DFT results

compound & space group & system & theory & remark & result \\
\hline
diamond cubic silicon & #227 & pair made of a substitutional Zn atom and a substitutional Ge atom (ZnSi–GeSi), net spin 1 μB at charge -1 and 0 μB at charge -2 & DD-r2SCAN & the carrier changes its orbital on the way; such barriers missed their lab check, and real ones can be far lower & classical electron-capture energy barrier from the crossing of the configuration-coordinate curves, initial charge -1 0.13 eV; Marcus electron-capture barrier, q = -1 0.21 eV; Marcus activation energy for hole capture by the defect in charge state -2 0.49 eV \\
wurtzite aluminum nitride & - & pair made of the Al vacancy and a substitutional S impurity at the N site (VAl–SN), net spin 1 μB at charge -1 and 0 μB at charge -2 & r²SCAN & such barriers missed their lab check, and real ones can be far lower & classical electron-capture energy barrier from the crossing of the configuration-coordinate curves, initial charge -1 1.52 eV; Marcus electron-capture barrier, q = -1 2.03 eV; Marcus activation energy for hole capture by the defect in charge state -2 0.66 eV \\
theta-Al2O3 & C2/m & vacancy of O, on the O site with 3 Al neighbours at a mean 1.79 Å, net spin 1 μB at charge +1 and 0 μB at charge 0, in a metastable form at charge +1 & DD-r2SCAN & one charge is never the lowest (negative U); such barriers missed their lab check, and real ones can be far lower & classical electron-capture energy barrier from the crossing of the configuration-coordinate curves, initial charge +1 1.45 eV; Marcus electron-capture barrier, q = +1 1.40 eV; classical thermal barrier for hole capture from the 1D configuration-coordinate model, starting charge state 0 1.06 eV; Marcus activation energy for hole capture by the defect in charge state 0 0.88 eV \\
wurtzite gallium nitride & - & pair made of a Ga interstitial and a substitutional P impurity at the N site ($\mathrm{Ga_{i}}$–$\mathrm{P_{N}}$), net spin 0 μB at charge +3 and 1 μB at charge +2, in a metastable form at charge +2 & r²SCAN & one charge is never the lowest (negative U); from an extrapolated curve; such barriers missed their lab check, and real ones can be far lower & classical electron-capture energy barrier from the crossing of the configuration-coordinate curves, initial charge +3 0.03 eV; Marcus electron-capture barrier, q = +3 0.01 eV; Marcus activation energy for hole capture by the defect in charge state +2 0.44 eV \\
4H-SiC & P63mc & interstitial Ru, net spin 0 μB at charge +2 and 1 μB at charge +1 & DD-r2SCAN & the carrier changes its orbital on the way; from an extrapolated curve; such barriers missed their lab check, and real ones can be far lower & classical electron-capture energy barrier from the crossing of the configuration-coordinate curves, initial charge +2 0.88 eV \\
baddeleyite-type hafnium oxide & - & pair made of the O vacancy and the Hf vacancy (VO–VHf), on the O site with 3 Hf neighbours at a mean 2.08 Å, net spin 0 μB at charge 0 and 1 μB at charge -1, in a metastable form at charge 0 & DD-r2SCAN & a lower electronic state was found; one charge is never the lowest (negative U); the carrier changes its orbital on the way; one vibration describes it poorly; the host also self-traps holes; such barriers missed their lab check, and real ones can be far lower & classical thermal barrier for hole capture from the 1D configuration-coordinate model, starting charge state -1 0.51 eV; Marcus activation energy for hole capture by the defect in charge state -1 0.18 eV \\